Calculated properties

monoclinic zinc tungstate (ZnWO4) [P2/c]
functional: HSE06 with spin-orbit coupling where it matters, at 300 K
m*_DOS,h (HSE06): 6.74 m0

monoclinic BaO7Te3 [P21/c]
functional: HSE06 with spin-orbit coupling where it matters, at 300 K
m*_DOS,h (HSE06): 16.05 m0
HSE06 electron DOS mass: 4.24 m0

rhombohedral GeInSe [R-3m], carriers: holes
functional: HSE06 with spin-orbit coupling where it matters, at 300 K
m*_DOS,h (HSE06): 0.83 m0

orthorhombic Nb2O4Sr [Pbcm]
functional: HSE06 with spin-orbit coupling where it matters, at 300 K
m*_DOS,h (HSE06): 0.64 m0

tetragonal BeCdP4Sn2 [I-4]
functional: HSE06 with spin-orbit coupling where it matters, at 300 K
m*_DOS,h (HSE06): 0.47 m0

tetragonal P3RbZn4 [P4/mmm]
functional: HSE06 with spin-orbit coupling where it matters, at 300 K
m*_DOS,h (HSE06): 1.64 m0

orthorhombic P3Rb2 [Fmmm]
functional: HSE06 with spin-orbit coupling where it matters, at 300 K
m*_DOS,h (HSE06): 0.83 m0

GeS2 [I-42d]
functional: HSE06 with spin-orbit coupling where it matters, at 300 K
m*_DOS,h (HSE06): 0.98 m0

orthorhombic Ba2Sb2Zn [Ibam]
functional: HSE06 with spin-orbit coupling where it matters, at 300 K
m*_DOS,h (HSE06): 0.62 m0

rhombohedral AlSbTeZn [R3m]
functional: HSE06 with spin-orbit coupling where it matters, at 300 K
m*_DOS,h (HSE06): 0.40 m0

monoclinic As5CsS8 [Cm]
functional: HSE06 with spin-orbit coupling where it matters, at 300 K
m*_DOS,h (HSE06): 1.94 m0

cubic N2Sn [Pa-3]
functional: HSE06 with spin-orbit coupling where it matters, at 300 K
m*_DOS,h (HSE06): 1.54 m0
HSE06 electron DOS mass: 2.57 m0

Rb3BP2 [C2/c]
functional: HSE06 with spin-orbit coupling where it matters, at 300 K
m*_DOS,h (HSE06): 3.33 m0

monoclinic As3Sr2Zn2 [C2/m]
functional: HSE06 with spin-orbit coupling where it matters, at 300 K
m*_DOS,h (HSE06): 1.16 m0

Ba2ZnAs2 [Ibam]
functional: HSE06 with spin-orbit coupling where it matters, at 300 K
m*_DOS,h (HSE06): 1.55 m0

orthorhombic calcium scandate (CaSc2O4) [Cmce]
functional: HSE06 with spin-orbit coupling where it matters, at 300 K
m*_DOS,h (HSE06): 5.51 m0